When CoP2O6 (C2/c) is calculated with r²SCAN+U (remark: without LO-TO splitting), the highest-frequency Γ mode without LO–TO splitting is 1262 cm-1.